Simulation summary

| crystal | space group | system | method | remark | magnetic moment [μB per atom] |
|---|---|---|---|---|---|
| NpSbSe | P4/nmm | - | MVS | - | 0.64 |
| UNCl | P4/nmm | +3% uniaxial strain along [001], other dimensions held | HISS | - | 0.67 |
| Mn-Ni-Zn compound Mn₂Ni₃Zn | P3̄m1 | - | BEEF-vdW | - | 1.49 |
| C₁₄H₂₄N₂NiO₁₅P₄ | C2/c | at 1 GPa | LDA+U | - | 0.03 |
| Ba3SrFe2Se9 | P3m1 | at 1.5 GPa | WC | not the ground state | 0.01 |
| MnFeSe2 | P-4m2 | -1.5% uniaxial strain along [001] | rev-vdW-DF2 | - | 0.71 |
| Ti-Cr-Ru compound Ti₂CrRu | Fm3̄m | - | r2SCAN meta-GGA | - | 0.44 |
| Cr₂AsTe₆ | P3̄1m | - | DFT-LDA | - | 0.47 |